Simulation summary

formula & space group & system & functional & remark & result \\
\hline
rhombohedral ordered Hg$_{0.4}$Mg$_{0.6}$S$_{0.8}$Se$_{0.2}$ & #160 & - & r2SCAN & - & density 4.584 g/cm³; mean distance to the nearest neighbour 2.487 Å; lattice constant a 4.122 Å; lattice constant c 50.31 Å; mean distance from the Hg site to its 4 nearest neighbours 2.568 Å \\
rhombohedral intermetallic CoPd$_5$ & #155 & -3% (0001) biaxial strain & PBEsol+SOC & - & net magnetic moment 0.61 μB per atom \\
rhombohedral Al$_4$B$_3$P$_3$As$_4$ & #160 & - & HSE06 & - & calculated smallest direct gap 1.326 eV \\
trigonal In$_3$Ga$_2$BP$_6$ & #156 & - & r2SCAN0 & - & calculated smallest direct gap 1.426 eV \\
Cd2PbS3 & P-3m1 & on the lattice of Mg2PbS3 & PBEsol & doubtful: the gap is so narrow that the bands may be inverted & hole mass (harmonic mean over directions) 0.429 m_e \\
orthorhombic intermetallic Zr$_2$NbCo$_2$ & #71 & - & HSE06 & - & density of states within about 0.2 eV of the Fermi level 0.599 states/eV per atom; shear modulus (Hill average) 45.37 GPa; Young's modulus (Hill average) 124.6 GPa; Poisson's ratio (Hill average) 0.373; longitudinal speed of sound in a polycrystal 5.345 km/s; transverse speed of sound in a polycrystal 2.404 km/s \\
RuCuAl4 & P4/mmm & +2.25% biaxial strain in the (001) plane, other dimensions held & PBEsol & - & density of states within about 0.2 eV of the Fermi level 0.462 states/eV per atom; energy relative to the unstrained cell 11.79 meV/atom; mean in-plane stress, positive in tension 5.033 GPa \\
tetragonal intermetallic VCo & #129 & - & r2SCAN & - & calculated band gap 0.00 eV \\